## amorphous In-Ga-Zn oxide (In:Ga:Zn = 1:3:6), Ga atom (bonded to 4 O; 3.71 Å from the defect) at an O vacancy holding two H (charge 0; as two H on metals; the missing O was bonded to 1 Ga and 3 Zn; nearest metals Ga at 1.9 Å, Zn at 2.0 Å, Zn at 2.0 Å, Zn at 2.3 Å and Ga at 3.4 Å)
r²SCAN results
remark: such values missed their lab check; a learned potential made the glass
quadrupole coupling C_Q of ⁷¹Ga: 24.1 MHz
field-gradient asymmetry η: 0.36

## low-density a-InGaZnO4 (ρ = 4.75 g/cm³), Ga atom (bonded to 4 O at 1.83 to 1.87 Å) (the higher in coupling of 2 such), quenched structure 6, no defects
r²SCAN results
remark: such values missed their lab check; a learned potential made the glass
quadrupole coupling C_Q of ⁷¹Ga: 17.2 MHz
field-gradient asymmetry η: 0.35